{"formula": "Mo2S2SeTe", "sg": "P3m1, trigonal", "xc": "rVV10", "lattice constant a [Å]": 3.339, "lattice constant c [Å]": 26.15}